Computed values

The etch step (*Si)(*SiH)2Si(OH) + H2O(g) → (*SiH)2Si(OH)2 + *SiH (H2O breaking the Si-Si back bond) on Si(110) surface with each topmost Si atom bonded to one H atom (lateral cell size: 1.25 nm²) was studied in rev-vdW-DF2//r²SCAN+rVV10 (remark: not checked against measurements), where its adsorption energy before reaction (negative if bound) equals -0.38 eV and its reaction energy (from the separated reactants to the product) equals -0.44 eV.
Within HSE06-D3(BJ)//r²SCAN+rVV10 with a CCSD(T) cluster correction, the reaction O-H* + Si2Cl6 → O-SiCl3* + SiHCl3 (first ligand exchange; SiCl3 = trichlorosilyl) on α-cristobalite SiO2(101) with a single-silanol surface concentration of 4.9 × 10¹⁴ cm⁻² (computational cell spanning 1.63 nm^2) (remark: not checked against measurements) is found to have an adsorption energy before reaction (negative if bound) of -0.67 eV, a reaction energy (from the separated reactants to the separated products) of -1.58 eV, a reaction energy (from the separated reactants to the adsorbed products, before desorption) of -1.95 eV and a desorption energy of the gaseous product of 0.36 eV.